Simulation summary

When a ferroelectric Pca2_1 Hf₀.₅Zr₀.₅O₂(001) film sandwiched between V-terminated VN(111) electrodes under short-circuit conditions (8 cation planes thick, ordered alloy, rock-salt VN strained to fit the film, abrupt single-domain model, polarization counted from cubic fluorite, at the interface that the polarization points toward) is calculated with r2SCAN+rVV10 (remark: not checked against measurements), the areal density of contacts from the film's O to the electrode's V is 10.1 per nm², the shortest length of contacts from the film's O to the electrode's V is 1.97 Å, the mean length of contacts from the film's O to the electrode's V is 2.05 Å, the areal density of contacts from the film's Zr to the electrode's V is 12.6 per nm², the shortest length of contacts from the film's Zr to the electrode's V is 2.73 Å and the mean length of contacts from the film's Zr to the electrode's V is 3.14 Å.
When a ferroelectric Pca2_1 ZrO₂(001) film sandwiched between N-terminated VN(111) electrodes under short-circuit conditions (8 cation planes thick, rock-salt VN strained to fit the film, abrupt single-domain model, polarization counted from cubic fluorite, at the interface that the polarization points toward) is calculated with r2SCAN+rVV10 (remark: not checked against measurements; the electrode is strained by up to 5.0%; an electrode reconstructed; the film reconstructed here), the areal density of contacts from the film's O to the electrode's V is 6.3 per nm², the shortest length of contacts from the film's O to the electrode's V is 1.92 Å, the mean length of contacts from the film's O to the electrode's V is 1.96 Å, the areal density of contacts from the film's Zr to the electrode's N is 16.3 per nm², the shortest length of contacts from the film's Zr to the electrode's N is 2.16 Å and the mean length of contacts from the film's Zr to the electrode's N is 2.42 Å.